Calculated properties

unsupported (011) nanosheet comprising 8 cationic layers of orthorhombic Pca21-Hf0.5Zr0.5O2, spontaneous polarization along c, Hf/Zr/Hf/Zr plane sequence, top and bottom surfaces each with 1 HF added per 37 Å² by r²SCAN+rVV10 (remark: not checked against measurements; includes the effect of the field from its faces' net charge; it may have no barrier to the lower form; rough, as the bare film leaves this phase; only metastable) → total-energy change on adsorption per HF added to the pristine slab (negative if stabilizing) -1.810 eV
Mn5Si3-type Ti5Si3, no grain boundaries, completely diffuse surface scattering, orientation average by RPBE + a Boltzmann size-effect model (remark: not checked against measurements; its bulk resistivity comes from a calculation that missed its lab check) → line resistivity at 295 K (5 nm CD, aspect ratio 1) 101 micro-ohm cm, line resistivity at 295 K (10 nm CD, aspect ratio 1) 76.4 micro-ohm cm, line resistivity at 295 K (20 nm CD, aspect ratio 1) 64.8 micro-ohm cm, line resistivity at 295 K (50 nm CD, aspect ratio 1) 58.4 micro-ohm cm
freestanding rutile-type TiO2 (P42/mnm) nanosheet with (001) faces and a thickness of 10 cation layers, 2×2 cell, with 2 × (O replaced by 2 F) on each face per 84 Å² cell by one-shot HSE06 on r²SCAN+rVV10 orbitals and geometries (remark: not checked against measurements; one-shot gaps come out too wide in this compound; the k-mesh can miss a band edge) → electron affinity referenced to the mean vacuum level of the two surfaces 4.32 eV, calculated energy band gap (counting any surface states) 4.19 eV
an isolated pair of neutral Cs and Pt atoms, lowest electronic state found, head-on collision, by centre-of-mass energy by scalar-relativistic MP2 (remark: not checked against measurements) → distance of closest approach at 300 eV 1.032 angstrom, distance of closest approach at 3000 eV 0.571 angstrom
the gas-phase reaction IrCl(CO)2 + H2 → IrH(CO)2 + HCl by PBE0-D3(BJ) → magnitude of the imaginary vibrational frequency at the first-order saddle point 522 cm^-1, d(H-H) of the breaking bond in the transition state 1.786 angstrom, length of the Ir-Cl bond being cleaved at the first-order saddle point 2.465 angstrom, length of the incipient Cl-H bond at the first-order saddle point 1.315 angstrom, length of the incipient Ir-H bond at the first-order saddle point 1.667 angstrom
O2* → 2 O* on Cp-precovered Ru(0001) (1.3 Cp/nm²), 1.59 nm² of surface per periodic cell by r²SCAN+rVV10//rev-vdW-DF2 (remark: the same calculation in rev-vdW-DF2 missed its lab check on clean surfaces' barriers; an adsorbed state may be short-lived; it may split as it lands) → forward activation barrier from the adsorbed reactant 0.03 eV
the transition state of the gas-phase reaction Ru(chd)(CO)2 + Si(OH)(OSiH3)3 → RuH(OSi(OSiH3)3)(chd)(CO)2, singlet path; second reactant: a molecular model of a lone silanol; surface modeled: silica; chd: 1,3-cyclohexadiene by ωB97X-D3(BJ) → r(H–O) for the bond being broken 1.47 angstrom, bond order (Mayer) of the H–O bond undergoing cleavage 0.20, Ru-H distance (forming bond) 1.61 angstrom, MBO of the forming Ru–H bond 0.61, Ru-O distance (forming bond) 2.18 angstrom, MBO of the forming Ru–O bond 0.39
single Ru atom adsorbed on Si(111) with a monolayer of F (one atop each top-layer Si atom) by r²SCAN+rVV10 (remark: it lies within the top layers, so is no ordinary adatom; may depend on the cell and k-mesh; an idealized termination) → minimum adatom–Si distance in the ground-state adsorption geometry 2.34 angstrom, height above the topmost atom of the clean surface at the most stable adsorption site -1.44 angstrom, Bader charge at the most stable site -0.84 e, abs(ms) of the adatom from Hirshfeld partitioning, lowest-energy adsorption site 0.12 μ_B
regular near-interface Si-Si bond in SiO2/Si(001) after O addition (model 3), distance from interface 1 into the Si: 1.6 Å by HSE06 (remark: one site in one model; a metastable level; the defect moves or rebonds away from this site; this method missed its lab check) → Fermi energy relative to the Si VBM at which charge states +2 and +1 are equally stable 0.39 eV
H_O (one H on an O site) in amorphous In-Ga-Zn oxide with In:Ga:Zn = 3:2:1, mean over the 3 sites having 2 In and 2 Ga as neighbours by HSE06 (remark: a learned potential made the glass; not checked against measurements; in r2SCAN it would probably ionise first at some sites) → lowest saddle-point energy relative to the metal-bound H state for a single hop to a hydroxyl, q = +1 1.20 eV, ΔE‡ of the lowest-barrier H hop among metals, defect charge +1 1.84 eV
Mo-site-doped 2H-MoSe2 (P63/mmc) with an atomic ratio V/(Mo + V) of 2% (3.2×10²⁰ cm⁻³), layered bulk crystal, periodically repeated neutral dopants, lattice parameters fixed at the undoped r2SCAN+rVV10 values by r²SCAN+rVV10 (remark: not checked against measurements) → average linear lattice strain if the cell were allowed to relax -0.086 %, strain along the c axis if the cell were allowed to relax -0.424 %, relative change in lattice parameter perpendicular to c at zero stress 0.084 %, Δa/a per unit doping concentration -2.65 Å^3, calculated ΔEg from dopant-induced strain only -0.023 eV
hydroxylated α-cristobalite SiO2(101) with 4.9 single silanols per nm², etch step (*CH2)2(*O)SiF + HF(g) → (*CH2)(*O)SiF2 + *CH3 (HF breaking the Si-C back bond; CH2 in place of two of the site's O neighbours), simulation cell with a 1.63 nm² cross-section parallel to the surface by transition-state theory on ωB97M-V//r²SCAN+rVV10 with a CCSD(T) cluster correction (remark: r2SCAN+rVV10 missed its lab check on barriers) → log10 of the rate per empty site in s⁻¹ for gas-phase reactant at 1 Torr crossing the barrier at 25 °C -27.8, log10 of the rate per empty site in s⁻¹ for gas-phase reactant at 1 Torr crossing the barrier at 250 °C -14.8, log10 of the rate per empty site in s⁻¹ for gas-phase reactant at 1 Torr crossing the barrier at 600 °C -7.9, log10 k_ads→TS (s⁻¹) at 25 °C, adsorbed state as reactant -27.5, log10 k_ads→TS (s⁻¹) at 250 °C, adsorbed state as reactant -10.5, log10 k_ads→TS (s⁻¹) at 600 °C, adsorbed state as reactant -1.4